First-principles data

Crystal  Space group  Case  Method  Remark  Result
BaSrCa2O4  P4/mmm  -  SevenNet-0 (machine-learned potential)  doubtful: the cell and its end members may not have kept one structure  energy of mixing from BaSr3O4 and BaCa3O4 in the Pm-3m structure 13.57 meV/atom
Ag2Cu2Al5In3  No. 42  -  PET-OMat-S (machine-learned potential)  -  shear modulus (Hill average) 22.85 GPa; Young's modulus (Hill average) 61.37 GPa; highest zone-centre vibration of the computed cell 266.1 cm⁻¹; energy of mixing from AgCuIn4 and AgCuAl4 in the P4/mmm structure 60.02 meV/atom; Poisson's ratio (Hill average) 0.343; longitudinal speed of sound in a polycrystal 4.057 km/s
WRu3Si4  No. 146  at the lattice parameters of WRu3Ge4  DFT-LDA  -  density of states within about 0.2 eV of the Fermi level 0.651 states/eV per atom
Ge2O3  P21/c  -  ωB97X  -  theoretical smallest direct gap 8.053 eV
Pt2AgCu3  No. 123  -  MACE-MPA-0 (machine-learned potential)  -  elastic constant C44 82.94 GPa; Poisson's ratio (Hill average) 0.337; longitudinal speed of sound in a polycrystal 3.995 km/s; transverse speed of sound in a polycrystal 1.980 km/s; elastic Debye temperature 272.9 K
Na2CaSiSe4  No. 121  -  HSEsol  -  theoretical smallest direct gap 3.008 eV
Ta2CSn  R-3m  -  MACE-MPA-0 (machine-learned potential)  -  elastic constant C44 65.07 GPa; Poisson's ratio (Hill average) 0.308; longitudinal speed of sound in a polycrystal 4.804 km/s; transverse speed of sound in a polycrystal 2.530 km/s; elastic Debye temperature 332.5 K
GaAl3As2Sb2  No. 156  +3.38% shear deformation between [0001] and [11-20]  MS1  doubtful: the cell may not be fully relaxed  energy relative to the unstrained cell 2.855 meV/atom; shear stress 0.962 GPa